Simulation summary

Task: estimate the LAK ΔSCF on r2SCAN geometries result for the metal atom (of those within 4 Å) whose 1s level changes most at interstitial H (charge +1) in indium zinc oxide (amorphous, 1 In per 5 Zn) (remark: not checked against measurements; a learned potential made the glass; most sites include a lasting rearrangement of the glass).
Answer: 1σ scatter in ΔEB(Zn 2p) over 7 sites where the atom is Zn 0.23 eV